## amorphous In-Ga-Zn oxide (In:Ga:Zn = 1:3:2), H atom (of a hydroxyl; nearest O at 1.007 and 1.65 Å; its O has Ga at 1.88 Å (which has 4 O), In at 2.14 Å (5 O)) at interstitial H (charge +1; as a hydroxyl; nearest metals Ga at 2.4 Å, In at 2.7 Å, In at 2.7 Å, Ga at 3.0 Å and Zn at 3.3 Å)
LAK on r2SCAN geometries results
remark: such values missed their lab check, which had only other elements; a learned potential made the glass
quadrupole coupling C_Q of ²H: 0.175 MHz
field-gradient asymmetry η: 0.08